Computed values

GaAu2RuSc4 [R-3m] was studied in DFT (r2SCAN), where its density of electronic states g(E) within roughly 0.2 eV on either side of the Fermi level equals 0.574 states/eV per atom, its isotropic shear modulus μ (Hill approximation) equals 39.31 GPa, its Hill-averaged Young's modulus equals 105.9 GPa, its single-crystal elastic constant C11 equals 174.3 GPa, its single-crystal elastic constant C12 equals 93.70 GPa and its single-crystal elastic constant C13 equals 75.88 GPa.

Within evGW@r2SCAN, YSbCu2Te4 [P2/m] is found to have a calculated band gap of 1.58 eV.